Compound  System  Functional  Remark  A_iso(¹⁷O) [MHz]  Oxygen-17 principal hyperfine parameter A of smallest magnitude [MHz]  ¹⁷O hyperfine tensor eigenvalue of second-largest magnitude [MHz]  ¹⁷O hyperfine tensor eigenvalue of greatest magnitude [MHz]
amorphous gallium-zinc oxide (1:1 Ga:Zn)  O atom (neighbours Ga at 1.82 Å (which has 3 O), Zn at 1.90 Å (4 O), Ga at 1.96 Å (5 O); 3.02 Å from the defect) at an O vacancy holding one H (charge 0; as H on metal; the missing O was bonded to 1 Ga and 3 Zn; nearest metals Zn at 1.8 Å, Zn at 1.9 Å, Ga at 1.9 Å, Ga at 2.9 Å and Zn at 3.0 Å)  HSE06 on r²SCAN geometries  not checked against measurements; a learned potential made the glass; it may ionize in a larger cell; this form is never the stable one in HSE06  -69.4  -59.7  -60.2  -88.4
a-InGaZnO₄ (low density, 5.53 g/cc)  O atom (neighbours Zn at 1.87 Å (which has 3 O), Ga at 1.88 Å (4 O), In at 2.01 Å (5 O); 4.05 Å from the defect) at an O vacancy holding one H (charge 0; as H on metal; the missing O was bonded to 2 In, 1 Ga and 1 Zn; nearest metals Ga at 1.8 Å, In at 2.0 Å, In at 2.5 Å, Zn at 2.6 Å and In at 3.2 Å)  HSE06 on r²SCAN geometries  not checked against measurements; a learned potential made the glass; this form is never the stable one in HSE06  -39.6  -27.1  -27.6  -64.2
amorphous indium-gallium oxide (1:2 In:Ga)  O atom (neighbours Ga at 1.88 Å (which has 4 O), Ga at 1.99 Å (4 O), In at 2.21 Å (4 O); 5.85 Å from the defect) at an O vacancy holding one H (charge 0; as H on metal; the missing O was bonded to 4 In; nearest metals In at 2.0 Å, In at 2.3 Å, In at 2.4 Å, Ga at 3.4 Å and Ga at 3.6 Å)  r²SCAN  not checked against measurements; a learned potential made the glass; it may ionize in a larger cell; this form is never the stable one in HSE06  -99.0  -95.0  -96.0  -107